Task: estimate the optB88-vdW//r2SCAN+rVV10 result for the reaction [CH3O]* + Ru(PhEt)(Et-chd) → [CH3O]Ru(PhEt)* + Et-chd (Ru(PhEt)(Et-chd) = (1-ethyl-1,4-cyclohexadiene)(ethylbenzene)ruthenium) at a full inhibitor layer of trimethoxy(propyl)silane (bound by Si(nPr)(OMe)3 → SiC5H13O2* + CH3O*; 1.7 per nm²) on bare TiN(100) (1.78 nm² cell) (remark: not checked against measurements; a spectator ligand has slipped on or left its metal; from a constrained structure, not a true saddle).
Answer: ETS relative to the separated reactants 1.54 eV

Task: estimate the rev-vdW-DF2 result for the reaction AlCl3* → AlCl2* + Cl* on Rh(111).
Answer: Al-Cl bond length in the transition state (breaking bond) 2.50 Å, magnitude of the TS imaginary frequency with the slab atoms held fixed 69 cm^-1, transition-state net Bader charge of the adsorbate 0.22 e and ΔE_ZPE‡ for the forward reaction -0.01 eV

Task: estimate the rev-vdW-DF2 result for P-covered Ru(0001) surface (atomic P adlayer) (1.02 nm² cell).
Answer: work function for an areal density of 1.0 adsorbates per nm² 5.31 eV, mean Bader charge per adsorbate at 1.0 per nm² -0.14 e, work function for an areal density of 3.9 adsorbates per nm² 5.40 eV, mean Bader charge per adsorbate at 3.9 per nm² -0.15 e, work function for an areal density of 5.9 adsorbates per nm² 5.46 eV and mean Bader charge per adsorbate at 5.9 per nm² -0.06 e

Q: What does DD-RSH-CAM give for Fe_{Mo} in rhombohedral moly disulfide (remark: less sure for a partly filled d or f shell; this method missed its lab check)?
A: The (0/-1) thermodynamic transition level above the valence band edge is 0.40 eV, the (0/-1) thermodynamic transition level below the conduction band edge is 0.98 eV, the (-1/-2) thermodynamic transition level above the valence band edge is 0.91 eV and the (-1/-2) thermodynamic transition level below the conduction band edge is 0.47 eV.

Q: What does PBE0-D3(BJ) give for the gas-phase reaction Sn(NHMe)4 → Sn(NHMe)3 + NHMe?
A: The Sn-N internuclear distance to the outgoing ligand in the undissociated reactant is 2.019 Å, the summed Wiberg-Mayer bond order to the departing ligand is 0.80, the relaxed bond force constant k_relaxed for the bond that dissociates is 264 N/m, the Bader charge of the leaving ligand in the reactant is -0.54 e and the De (frozen fragment geometries) is 292 kJ/mol.

Q: What does RPBE at r2SCAN's lattice give for F_{O}–N_{O} in cubic yttrium sesquioxide (Ia-3, #206) (charge 0, C1 symmetry)?
A: The mean separation of the defect's nitrogen atom from 4 neighbouring yttrium atoms is 2.240 Å and the mean separation of the defect's fluorine atom from 2 neighbouring yttrium atoms is 2.342 Å.

Q: What does LAK on r2SCAN geometries give for a Ga atom (neighbours O at 1.81, 1.84 and 1.86 Å; nearest metal Ga at 2.84 Å; 1.73 Å from the defect) with the most spin in its sphere at an O vacancy (charge +1; the missing O was bonded to 3 Ga; nearest metals Ga at 1.7 Å, Ga at 1.7 Å, Ga at 1.9 Å, Ga at 3.2 Å and Zn at 3.3 Å) in amorphous Ga-Zn oxide (Ga:Zn = 5:1) (remark: not checked against measurements; a learned potential made the glass; the isotropic part lacks core polarization; this form is never the stable one in HSE06)?
A: The a_iso for ⁶⁹Ga is 1746 MHz, the ⁶⁹Ga principal HFCC (smallest in magnitude) is 1678 MHz, the ⁶⁹Ga hyperfine coupling Ayy (intermediate-magnitude principal value) is 1679 MHz and the ⁶⁹Ga hyperfine principal value (largest in magnitude) is 1882 MHz.

Task: estimate the ωB97M-V without VV10//ωB97X-D3(BJ) result for gaseous InH3(OMe2) (name: (dimethyl ether)trihydridoindium) (remark: not checked against measurements).
Answer: mean static electronic polarisability 11.0 Å3

Q: What does RPBE on r2SCAN geometries give for an additional ruthenium atom in the amorphous TaC matrix (relaxed from the largest voids, mean over sites) (remark: not checked against measurements; a learned potential made the glass; the glass settled further at some sites)?
A: The insertion energy relative to bulk Ru is -0.18 eV.

Task: estimate the LAK on r2SCAN geometries result for germanium-doped 4H-SiC (P6_3mc) containing 3.0×10²¹ cm⁻³ of substitutional Ge_C (6.25% of that sublattice) (periodic array of neutral dopants, site beside 4 Si (hexagonal), at the undoped r2SCAN lattice, site symmetry 3m, no spin-orbit coupling) (remark: not checked against measurements; another form is close in energy, and other methods may prefer it).
Answer: number of free charge carriers in the host bands per impurity atom 0.00

Q: What does DFT-r2SCAN give for RuAl (Pm-3m) (in shear on (123) along [11-1], other stresses relaxed) (remark: run without spin, though a magnetic state lies lower at the highest stress; past the first instability in r2SCAN)?
A: The bond distance r_Ru–Al (bond with the largest elongation, shear strain 21%) is 2.839 Å, the bond distance r_Ru–Al (bond with the largest elongation, shear strain 24.5%) is 2.907 Å, the bond distance r_Ru–Al (bond with the largest elongation, shear strain 26%) is 2.936 Å, the bond distance r_Ru–Al (bond with the largest elongation, shear strain 28%) is 2.978 Å and the bond distance r_Ru–Al (bond with the largest elongation, shear strain 31.5%) is 3.051 Å.

Task: estimate the DFT-r2SCAN result for substitutional Zn on the In site at the (10-10) IDB* in indium mononitride (P63mc, #186) (charge -1).
Answer: Bader charge on Zn at the site closest to the fault plane 1.12 e, nearest-neighbor distance of Zn on the site nearest the fault plane 2.051 Å, zinc Bader net charge away from the fault (bulk-like site) 1.12 e and dNN(Zn) far from the fault 2.076 Å

Q: What does PBE0-D4//rev-vdW-DF2 give for solid Sr(thd)2(thf)4 (molecular crystal, space group C2/c, 2 formula units per primitive cell) (remark: the same calculation in rev-vdW-DF2 missed its lab check on differences between like compounds)?
A: The energy of sublimation in the static-lattice approximation is 161.9 kJ/mol, the ΔH_subl at 298 K (est., static energy less 2RT) is 157.0 kJ/mol and the D4 dispersion contribution to the static sublimation energy is 196.1 kJ/mol.

Q: What does PBEsol (partly with r2SCAN force constants) + T-matrix and Boltzmann transport give for N on Si's site in diamond cubic Si (Fd-3m) (charge +1, no free-carrier scattering, 1e20 defects/cm³) (remark: the same calculation in r2SCAN missed its lab check on dopants that give free carriers)?
A: The κL reduction at room temperature is 23 % and the additional thermal resistivity at room temperature is 2.3 m K/kW.

Task: estimate the PBE0-D3(BJ) result for gaseous ZnMe2(CO).
Answer: μ 0.56 D, HOMO level -7.07 eV, theoretical HOMO-LUMO separation 5.98 eV, zero-point vibrational energy 199.7 kJ/mol, standard absolute molar entropy, 298 K 411 J/(mol K) and strongest IR band position (harmonic) 714 cm^-1

Q: What does PBEsol ΔSCF on r2SCAN+rVV10 geometries give for a surface O atom (bonded to H and 2 Al, and to Ga of the adsorbate; donating 2 H bonds to O; 0.2 Å above the adsorbate-free surface's top heavy atom) beside intact adsorbed GaCl3 on hydroxyl-covered (0001) face of alpha-Al2O3 bearing 15.3 bridged OH groups per square nanometre (coverage 0.73 per nm²) (remark: its lab check passed, but had no case like this)?
A: The EB(O 1s) (adsorbate-free surface E_vac = 0, calibrated to one experimental line) is 536.65 eV and the O 1s BE shift from the substrate signal is 2.31 eV.

Q: What does ωB97M-V//ωB97X-D3(BJ) give for the gas-phase ion-pair formation e⁻ + InCl2(dmp) → InCl(dmp)⁺ + Cl⁻ + e⁻ (dmp: 3-dimethylaminopropyl) (remark: not checked against measurements)?
A: The 0 K thermochemical limit for the reaction is 6.51 eV.

Task: estimate the rev-vdW-DF2 result for the reaction Si(CH3)3(OC(CF3)(CHC(CF3)(O)))* → hfac* + Si(CH3)3* on Cu(111) (hfac: hexafluoroacetylacetonate) (remark: this method missed its lab check).
Answer: activation energy from the adsorbed reactant 1.43 eV and transition-state energy relative to the gas-phase reactant 0.64 eV

Q: What does ωB97M-V//r2SCAN+rVV10 give for the reaction ZrCl2* + F* + SiCl4(g) → ZrCl3* + SiFCl3(g) at a top Zr atom (originally bonded to 6 F) on ZrF4(100) in the β phase (1.54 nm² cell) (remark: not checked against measurements; a state may be metastable)?
A: The ligand uptake energy (negative = exothermic) is 0.07 eV.

Q: What does r2SCAN+rVV10//rev-vdW-DF2 give for the dissociation of Al(CH3CH(CH2)CH3)2(Me-amd)* into Al(CH3CH(CH2)CH3)(Me-amd)* and CH3CH(CH2)CH3* on Al/Ir-terminated IrAl(110) (Me-amd: N,N'-dimethylacetamidinate) (remark: this method puts whole depositions too far uphill)?
A: The reaction energy for separately adsorbed reactants and products is -0.59 eV.

Task: estimate the optB88-vdW//PBE0-D3(BJ) result for the gas-phase reaction Ti(N(CH3)2)3Cp → Ti(N(CH3)2)3 + Cp (remark: not checked against measurements).
Answer: ΔH_rxn at 298 K 340.3 kJ/mol

Q: What does r2SCAN-D4//PBE0-D3(BJ) give for the gas-phase reaction Cu(tfac)2 → Cu(tfac) + tfac (tfac: trifluoroacetylacetonato) (remark: not checked against measurements)?
A: The bond dissociation enthalpy, ΔH_298 is 338.2 kJ/mol.

Q: What does DFT-PBEsol give for m-ZrO2 (space group P21/c) with substitutional Ta at 6.25% of cation sites and N at 3.12% of anion sites (stress-free, one quasi-random Zr30Ta2O62N2 cell)?
A: The mean static dielectric constant at fixed strain is 21.2, the smallest principal static relative permittivity, strain-clamped is 17.1, the intermediate principal low-frequency dielectric constant at constant strain, ionic plus electronic is 22.6 and the ε_max^S (static, largest principal value) is 23.9.

Q: What does PBE0-D3(BJ)//ωB97X-D3(BJ) give for gaseous CClBr3 (name: tribromochloromethane) (remark: not checked against measurements)?
A: The E(neutral) − E(anion) with both at the neutral equilibrium geometry is 0.71 eV, the EA (adiabatic) is 1.60 eV and the anion vertical detachment energy is 2.89 eV.